Calculated properties

Calculations on hexagonal SrAuAs (P-6m2, No. 187) with r2SCAN+rVV10 (remark: metallic, and in good metals electrons carry most of the heat) yield a bulk-to-shear modulus ratio of 1.79, a speed of sound (longitudinal) of 3.76 km/s, a transverse sound velocity of 2.13 km/s, an average acoustic velocity of 2.37 km/s, a Debye temperature θ$_D$ of 243 K and a minimum lattice contribution to the thermal conductivity of 0.53 W/m-K. With r2SCAN, we obtain for triclinic Bi$_3$VO$_7$ (P-1, No. 2) a bulk-to-shear modulus ratio of 1.35, a speed of sound (longitudinal) of 3.06 km/s, a transverse sound velocity of 1.87 km/s, an average acoustic velocity of 2.07 km/s, a Debye temperature θ$_D$ of 246 K and a minimum lattice contribution to the thermal conductivity of 0.61 W/m-K. Calculations on tetragonal BaCu$_4$Al$_8$ (I4/mmm, No. 139) with r2SCAN (remark: metallic, and in good metals electrons carry most of the heat) yield a bulk-to-shear modulus ratio of 1.45, a speed of sound (longitudinal) of 6.11 km/s, a transverse sound velocity of 3.66 km/s, an average acoustic velocity of 4.05 km/s, a Debye temperature θ$_D$ of 479 K and a minimum lattice contribution to the thermal conductivity of 1.2 W/m-K. Calculations on tetragonal CrPd$_6$Sn (P4/mmm, No. 123) with r2SCAN (remark: metallic, and in good metals electrons carry most of the heat) yield a bulk-to-shear modulus ratio of 3.24, a speed of sound (longitudinal) of 4.63 km/s, a transverse sound velocity of 2.16 km/s, an average acoustic velocity of 2.44 km/s, a Debye temperature θ$_D$ of 292 K and a minimum lattice contribution to the thermal conductivity of 0.81 W/m-K. With r2SCAN, we obtain for tetragonal La$_2$Rh$_4$PdSb$_3$ (P-4m2, No. 115) (remark: metallic, and in good metals electrons carry most of the heat) a bulk-to-shear modulus ratio of 4.23, a speed of sound (longitudinal) of 4.27 km/s, a transverse sound velocity of 1.81 km/s, an average acoustic velocity of 2.05 km/s, a Debye temperature θ$_D$ of 221 K and a minimum lattice contribution to the thermal conductivity of 0.58 W/m-K. With r2SCAN, we obtain for hexagonal ScIr$_3$B$_4$ (P6$_3$/m, No. 176) (remark: metallic, and in good metals electrons carry most of the heat) a bulk-to-shear modulus ratio of 2.38, a speed of sound (longitudinal) of 5.78 km/s, a transverse sound velocity of 3.00 km/s, an average acoustic velocity of 3.36 km/s, a Debye temperature θ$_D$ of 453 K and a minimum lattice contribution to the thermal conductivity of 1.3 W/m-K. With r2SCAN, we obtain for hexagonal YZr$_{11}$ (P6/mmm, No. 191) (remark: metallic, and in good metals electrons carry most of the heat) a bulk-to-shear modulus ratio of 2.47, a speed of sound (longitudinal) of 4.51 km/s, a transverse sound velocity of 2.31 km/s, an average acoustic velocity of 2.59 km/s, a Debye temperature θ$_D$ of 267 K and a minimum lattice contribution to the thermal conductivity of 0.61 W/m-K. Calculations on orthorhombic MgIrGa$_2$ (Cmcm, No. 63) with r2SCAN (remark: metallic, and in good metals electrons carry most of the heat) yield a bulk-to-shear modulus ratio of 2.87, a speed of sound (longitudinal) of 4.16 km/s, a transverse sound velocity of 2.03 km/s, an average acoustic velocity of 2.28 km/s, a Debye temperature θ$_D$ of 266 K and a minimum lattice contribution to the thermal conductivity of 0.70 W/m-K. Calculations on tetragonal Rh$_6$IrZn (P4/mmm, No. 123) with r2SCAN (remark: metallic, and in good metals electrons carry most of the heat) yield a bulk-to-shear modulus ratio of 1.92, a speed of sound (longitudinal) of 5.82 km/s, a transverse sound velocity of 3.23 km/s, an average acoustic velocity of 3.60 km/s, a Debye temperature θ$_D$ of 447 K and a minimum lattice contribution to the thermal conductivity of 1.2 W/m-K. With r2SCAN+U, we obtain for orthorhombic La$_9$Ni$_5$O$_{19}$ (Fmm2, No. 42) a bulk-to-shear modulus ratio of 2.19, a speed of sound (longitudinal) of 5.71 km/s, a transverse sound velocity of 3.04 km/s, an average acoustic velocity of 3.40 km/s, a Debye temperature θ$_D$ of 417 K and a minimum lattice contribution to the thermal conductivity of 1.1 W/m-K. Calculations on tetragonal Ag$_2$MgSnSe$_4$ (I-4, No. 82) with r2SCAN+rVV10 yield a bulk-to-shear modulus ratio of 4.31, a speed of sound (longitudinal) of 3.59 km/s, a transverse sound velocity of 1.51 km/s, an average acoustic velocity of 1.71 km/s, a Debye temperature θ$_D$ of 170 K and a minimum lattice contribution to the thermal conductivity of 0.41 W/m-K. Calculations on orthorhombic TiCo$_5$ (Cmmm, No. 65) with r2SCAN (remark: metallic, and in good metals electrons carry most of the heat) yield a bulk-to-shear modulus ratio of 2.39, a speed of sound (longitudinal) of 6.03 km/s, a transverse sound velocity of 3.13 km/s, an average acoustic velocity of 3.50 km/s, a Debye temperature θ$_D$ of 463 K and a minimum lattice contribution to the thermal conductivity of 1.3 W/m-K. With r2SCAN, we obtain for trigonal TaMn$_3$ (P3m1, No. 156) (remark: metallic, and in good metals electrons carry most of the heat) a bulk-to-shear modulus ratio of 1.04, a speed of sound (longitudinal) of 4.88 km/s, a transverse sound velocity of 3.17 km/s, an average acoustic velocity of 3.48 km/s, a Debye temperature θ$_D$ of 429 K and a minimum lattice contribution to the thermal conductivity of 1.1 W/m-K. With r2SCAN, we obtain for tetragonal CaAgSeF (P4/nmm, No. 129) a bulk-to-shear modulus ratio of 2.14, a speed of sound (longitudinal) of 4.40 km/s, a transverse sound velocity of 2.36 km/s, an average acoustic velocity of 2.64 km/s, a Debye temperature θ$_D$ of 298 K and a minimum lattice contribution to the thermal conductivity of 0.73 W/m-K. With r2SCAN, we obtain for monoclinic IrPt$_3$Sn$_4$ (P2/m, No. 10) (remark: metallic, and in good metals electrons carry most of the heat) a bulk-to-shear modulus ratio of 2.89, a speed of sound (longitudinal) of 4.13 km/s, a transverse sound velocity of 2.01 km/s, an average acoustic velocity of 2.26 km/s, a Debye temperature θ$_D$ of 247 K and a minimum lattice contribution to the thermal conductivity of 0.61 W/m-K. Calculations on PdCu5Au2 (I4/mmm) with r2SCAN (remark: metallic, and in good metals electrons carry most of the heat) yield a bulk-to-shear modulus ratio of 2.96, a speed of sound (longitudinal) of 4.37 km/s, a transverse sound velocity of 2.11 km/s, an average acoustic velocity of 2.37 km/s, a Debye temperature θ$_D$ of 297 K and a minimum lattice contribution to the thermal conductivity of 0.85 W/m-K. With r2SCAN, we obtain for monoclinic ErMo$_2$SbO$_9$ (C2/c, No. 15) a bulk-to-shear modulus ratio of 1.79, a speed of sound (longitudinal) of 4.33 km/s, a transverse sound velocity of 2.45 km/s, an average acoustic velocity of 2.73 km/s, a Debye temperature θ$_D$ of 327 K and a minimum lattice contribution to the thermal conductivity of 0.83 W/m-K. Calculations on monoclinic AgBSe$_2$ (C2/c, No. 15) with r2SCAN+rVV10 yield a bulk-to-shear modulus ratio of 1.80, a speed of sound (longitudinal) of 2.85 km/s, a transverse sound velocity of 1.61 km/s, an average acoustic velocity of 1.79 km/s, a Debye temperature θ$_D$ of 198 K and a minimum lattice contribution to the thermal conductivity of 0.46 W/m-K. With r2SCAN, we obtain for hexagonal SnV$_3$S$_6$ (P6$_3$/mcm, No. 193) a bulk-to-shear modulus ratio of 1.33, a speed of sound (longitudinal) of 5.22 km/s, a transverse sound velocity of 3.20 km/s, an average acoustic velocity of 3.53 km/s, a Debye temperature θ$_D$ of 389 K and a minimum lattice contribution to the thermal conductivity of 0.89 W/m-K. Calculations on MgRhAg (P3m1) with r2SCAN (remark: metallic, and in good metals electrons carry most of the heat) yield a bulk-to-shear modulus ratio of 3.02, a speed of sound (longitudinal) of 4.58 km/s, a transverse sound velocity of 2.19 km/s, an average acoustic velocity of 2.47 km/s, a Debye temperature θ$_D$ of 293 K and a minimum lattice contribution to the thermal conductivity of 0.80 W/m-K. Calculations on rhombohedral Sc$_3$ZrPd$_4$ (R-3m, No. 166) with r2SCAN (remark: metallic, and in good metals electrons carry most of the heat) yield a bulk-to-shear modulus ratio of 3.21, a speed of sound (longitudinal) of 4.80 km/s, a transverse sound velocity of 2.25 km/s, an average acoustic velocity of 2.53 km/s, a Debye temperature θ$_D$ of 287 K and a minimum lattice contribution to the thermal conductivity of 0.75 W/m-K. With r2SCAN+rVV10, we obtain for monoclinic Gd(C$_2$O$_4$)Cl·3H$_2$O (P2$_1$/c, No. 14) a bulk-to-shear modulus ratio of 2.11, a speed of sound (longitudinal) of 4.40 km/s, a transverse sound velocity of 2.37 km/s, an average acoustic velocity of 2.64 km/s, a Debye temperature θ$_D$ of 360 K and a minimum lattice contribution to the thermal conductivity of 1.1 W/m-K. With r2SCAN, we obtain for hexagonal HfMn$_6$Si$_6$ (P6/mmm, No. 191) (remark: metallic, and in good metals electrons carry most of the heat) a bulk-to-shear modulus ratio of 1.33, a speed of sound (longitudinal) of 7.27 km/s, a transverse sound velocity of 4.46 km/s, an average acoustic velocity of 4.92 km/s, a Debye temperature θ$_D$ of 625 K and a minimum lattice contribution to the thermal conductivity of 1.6 W/m-K. With r2SCAN+U+rVV10, we obtain for tetragonal Rb$_2$CrCl$_4$ (dirubidium chromium tetrachloride) (I4/mmm, No. 139) a bulk-to-shear modulus ratio of 2.59, a speed of sound (longitudinal) of 3.53 km/s, a transverse sound velocity of 1.78 km/s, an average acoustic velocity of 2.00 km/s, a Debye temperature θ$_D$ of 195 K and a minimum lattice contribution to the thermal conductivity of 0.43 W/m-K.